Zr₂Mo₃Mn (space group #166) / DFT-r2SCAN / elastic tensor component C11 286 GPa / elastic tensor component C12 157 GPa / elastic tensor component C13 104 GPa / elastic tensor component C33 234 GPa / elastic tensor component C44 59.7 GPa / elastic tensor component C14 4.7 GPa
CaFeGe2O6 (space group P21/c) / r²SCAN+U / magnetic moment per atom 0.00 Bohr magnetons per atom
Ba₂SrSn₂Sb₄ (space group #12) / r²SCAN+rVV10 / real part of the dielectric constant at a wavelength of 633 nm 10 / ε2 at 633 nm 13
Ba₂SrGa₂Sn₂ (space group #71) / DFT-r2SCAN / average volume per atom 33.8 A^3/atom
La₄AgAuN (space group #63) / DFT-r2SCAN / hyperbolic bandwidth 0.00 eV / avg. Im ε_inter for λ from 800 to 2500 nm 23
BaZnBe2(BO3)2F2 (space group P-3) / DFT-r2SCAN / band gap pressure coefficient 82.1 meV/GPa / theoretical slope of Eg versus the natural logarithm of volume -7.39 eV / theoretical dE_g^dir/d ln V -6.74 eV / bulk modulus (K) 90.0 GPa
SrMgAu₂Si₂ (space group #164) / DFT-r2SCAN / unscreened free-electron (Drude) plasma energy 4.66 eV / minimum Drude plasma frequency over polarization directions 4.03 eV / energy of the lowest plasmon mode 13.88 eV / total solar absorptance of an opaque surface 47 % / daylight transmittance of a 10 nm film 37 % / hyperbolic bandwidth 0.00 eV
Ce₂MnO₂S₂ (space group #12) / r²SCAN shifted to the HSE06 gap / RI (long-wavelength limit) 2.27 / electronic part of the relative permittivity (εel) 5.13 / refractive index at 589 nm 2.35 / double refraction at long wavelengths 0.050 / birefringence at 589 nm 0.031 / νd 18
RbInF₄·2H₂O (space group #15) / DFT-r2SCAN / formation energy per atom -2.00 eV per atom
Ag₄In₅ (space group #12) / DFT-r2SCAN / average volume per atom 22.1 A^3/atom
Ba2NpSe2S2 (space group I4/mmm) / r²SCAN+rVV10 / S-site Vzz -2.71 ×10²¹ V/m² / electric field gradient asymmetry η at the sulfur nucleus 0.63 / magnitude of the S quadrupole coupling constant 4.55 MHz / highest pure quadrupole resonance frequency of sulfur 2.42 MHz
SrCuAu₄In₂ (space group #166) / DFT-r2SCAN / color coordinate L* 85 / CIELAB a* 3 / b* coordinate in CIELAB colour space 5 / CIE 1976 a,b chroma 6
CsRbBeF₄ (space group #11) / DFT-r2SCAN / convex hull distance ΔE_hull 20 meV per atom / crystal binding energy relative to isolated atoms 4.54 eV per atom / mass per unit volume 3.82 g/cc
CrMn2SbN (space group P4/mmm) / DFT-r2SCAN / reflectance at 450 nm 49 % / reflectance at 550 nm 54 % / reflectance at 633 nm 52 % / reflectance at 650 nm 51 %
Zr₄PtZn₃ (space group #25) / DFT-r2SCAN / color coordinate L* 75 / CIELAB a* 1 / b* coordinate in CIELAB colour space 7 / CIE 1976 a,b chroma 7
Ag₆SeF₅ (space group #12) / DFT-r2SCAN / 400–700 nm absorption cross section per volume of a sphere in water in the small-particle limit 10 μm²/μm³ / 700–1350 nm absorption cross section per volume of a sphere in water in the small-particle limit 7.1 μm²/μm³
C₂H₈Cl₂CoN₄S₂ (space group #9) / r²SCAN+rVV10 / Co-site Vzz 5.14 ×10²¹ V/m² / electric field gradient asymmetry η at the cobalt nucleus 0.99 / magnitude of the Co quadrupole coupling constant 52.2 MHz / highest pure quadrupole resonance frequency of cobalt 10.0 MHz
Ti₄ZnGaC₂ (space group #187) / DFT-r2SCAN / Ti-3d N(EF) per eV per Ti atom 0.72 / Zn-3d N(EF) per eV per Zn atom 0.016 / Ga-4s N(EF) per eV per Ga atom 0.025 / Ga-4p N(EF) per eV per Ga atom 0.17 / C-2p N(EF) per eV per C atom 0.058
Mn₄SnTe₈ (space group #166), Mössbauer hyperfine parameters of 119Sn / r²SCAN+rVV10 / Sn Mössbauer isomer shift with respect to CaSnO₃ or SnO₂ 3.12 mm/s / quadrupolar splitting for Sn 0.23 mm/s / Sn-site Vzz -2.81 ×10²¹ V/m² / electric field gradient asymmetry η at the tin nucleus 0.00
Cs₃MnCl₅ (space group #140) / r²SCAN+U+rVV10 / elastic tensor component C11 24.3 GPa / elastic tensor component C12 9.3 GPa / elastic tensor component C13 13.2 GPa / elastic tensor component C33 25.5 GPa / elastic tensor component C44 12.7 GPa / elastic tensor component C66 9.9 GPa
Ru₂AlSi (space group #123) / DFT-r2SCAN / formation energy per atom -0.75 eV per atom
Sc6Pd5Sb (space group Cmmm), 121Sb Mössbauer spectrum / DFT-r2SCAN / isomer shift at Sb nuclei (InSb standard) 0.99 mm/s / nuclear quadrupole coupling constant of antimony -0.95 mm/s / Sb-site Vzz 2.17 ×10²¹ V/m² / electric field gradient asymmetry η at the antimony nucleus 0.95
NaTaS₆ (space group #9) / DFT-r2SCAN / electron density-of-states effective mass 7.5 m0 / conduction band effective density of states Nc at 300 K 5.1e+20 per cm³ / gap to the next-higher conduction band 0.02 eV / mh* 3.7 m0 / hole DOS effective mass 5.5 m0 / valence band effective density of states Nv at 300 K 3.3e+20 per cm³
Cs₂LaPrS₄ (space group #10) / r²SCAN+rVV10 shifted to the HSE06 gap (remark: 4f levels left out) / energy at which direct absorption first reaches 1 per micrometre 3.39 eV / theoretical offset of the absorption onset above the band gap 0.23 eV / energy at which direct absorption first reaches 10 per micrometre 3.59 eV / linear absorption coefficient (direct transitions, 589 nm) 0.00 per μm / ideal solar cell efficiency for a 0.5 μm thick absorber with direct absorption only 1.8 %